Computed values

We ran scalar-relativistic MP2 on a two-atom system of uncharged Ru and Cd in free space (spin treatment: unrestricted, state: lowest found) (remark: unlike r2SCAN's) and found that its net unpaired electron count at an internuclear distance of 0.8 Å is 0.00, its net unpaired electron count at an internuclear distance of 1.2 Å is 2, its net unpaired electron count at an internuclear distance of 1.6 Å is 0.00, its net unpaired electron count at an internuclear distance of 2.2 Å is 2 and its net unpaired electron count at an internuclear distance of 2.4 Å is 2.
When O at the Σ13 (320)[001] symmetric tilt grain boundary in fcc Cu (one solute atom per 0.69 nm²) is calculated with RPBE (remark: the same calculation in r2SCAN missed its lab check), the solute binding energy at the most stable site relative to an interstitial site in bulk Cu, negative if bound is -0.95 eV.
When the reaction TiI4* + SiCl3* → TiI3* + SiCl3I* on Si-terminated TiSi(210) (axes b < c < a) is calculated with optB88-vdW//rev-vdW-DF2 (remark: the same calculation in rev-vdW-DF2 missed its lab check; close to its periodic image, so may depend on the cell's size; a lower path, on which other bonds change too, may exist; a much lower path may exist), the activation energy Ea (reference: reactants adsorbed separately) is 2.34 eV.
We ran r²SCAN+rVV10 on a C atom (bonded to 2 H and 2 C; one of 2 alike) of gaseous (benzene)(1,3-cyclohexadiene)ruthenium (Ru(C6H6)(chd)) (gas phase, single molecule) and found that its smallest bonded C–H distance is 1.09 angstrom, its maximum bond distance r_max(C–H) is 1.10 angstrom, its shortest C–C bond length is 1.52 angstrom and its longest C–C bond length is 1.53 angstrom.
When an O atom (bonded to 1 In, 1 Ga and 2 Zn; 3.29 Å from the defect) at an O vacancy holding one H (charge +1; as H on metal; the missing O was bonded to 1 In, 2 Ga and 1 Zn; nearest metals Ga at 1.9 Å, Ga at 2.2 Å, In at 2.3 Å, Zn at 2.5 Å and Ga at 3.0 Å) in amorphous InGaZnO₄ with a low mass density of 4.75 g cm⁻³ is calculated with r²SCAN (remark: not checked against measurements; a learned potential made the glass; without the cell's charged background, about 0.2 eV higher per unit of positive charge; with the core hole its sign may differ), the O 1s binding energy shift without final-state effects, relative to the O average in the defect-free film is 0.55 eV and the O 1s binding energy shift in the initial-state approximation, relative to the same atom without the defect is 0.06 eV.
We ran rev-vdW-DF2//r²SCAN+rVV10 on the reaction RuCp2 → C10H9Ru* + H* (by C-H scission, on the surface's metal atoms; RuCp2 = bis(cyclopentadienyl)ruthenium) on Ru(0001), with a quarter layer of O in hcp hollows (2×2) (1.01 nm² cell) (remark: not checked against measurements) and found that its energy of the adsorbed products relative to the separated reactants, with surface annealing is -0.83 eV.
When Zr on Al's site in Al3Zr (I4/mmm) (the 4e Al site, D023 structure) is calculated with RPBE + dilute-defect thermodynamics (remark: not checked against measurements), the low-temperature effective formation energy at exact stoichiometry is 1.42 eV.
We ran HSE06-D3(BJ) on the band of the scissor of NH2 bonded to Si (4 modes per cell) at the reacting site after the step N-H* + HfCl4 → N-HfCl3* + HCl on α-cristobalite SiO₂(101) surface with 4.9 NH₂/nm² (supercell cross-section 1.6 nm²) (remark: not checked against measurements; one of several forms of this termination; the product may have lower forms) and found that its per-cell infrared absorption intensity for light polarized normal to the surface is 110 km/mol.
We ran r²SCAN+rVV10 on a (001)-oriented SrRuO₃/P4mm-PbTiO₃/SrRuO₃ heterostructure with SrO-terminated electrodes under short-circuit boundary conditions (17 cation planes thick, ending in TiO2, cubic perovskite SrRuO3 strained to fit the film, abrupt single-domain model, with Zr in place of all the outermost cations at its top interface, polarized away from the top interface) (remark: not checked against measurements) and found that its out-of-plane strain at the film centre with respect to bulk constrained to the same in-plane lattice is -2.6 % and its bulk ⟨Δz⟩ (mean out-of-plane polar cation–anion offset) is 0.41 angstrom.
When a-In-Ga-O (In:Ga = 3:1) containing an H_i defect (180-atom model no. 5) is calculated with r²SCAN + transition-state theory (remark: a learned potential made the glass; the activation energy is too high, to judge by measurements), the log10(D [cm²/s]) (q = +1, T = 100 °C) is -22.9, the log10(D [cm²/s]) (q = +1, T = 200 °C) is -18.3, the log10(D [cm²/s]) (q = +1, T = 300 °C) is -15.3 and the log10(D [cm²/s]) (q = +1, T = 400 °C) is -13.2.
When N₂ adsorbed on Si-terminated IrSi(011) (axes b < a < c) is calculated with optB88-vdW//rev-vdW-DF2 (remark: the same calculation in rev-vdW-DF2 missed its lab check), the E_ads (negative if bound) is -0.15 eV and the formation energy relative to NH₃(g) and H₂(g) is 1.40 eV.
We ran rev-vdW-DF2 on the step in which adsorbed Al(CH₃)₂BrCl and adsorbed ScBr₂ react to give adsorbed Al(CH₃)BrCl and adsorbed Sc(CH₃)Br₂ on Al/Sc-terminated Al₃Sc(111) (remark: this method missed its lab check; the saddle is only one stage's, and another may be higher; DFT didn't follow the whole path) and found that its activation energy Ea (reference: reactants adsorbed separately) is 1.00 eV.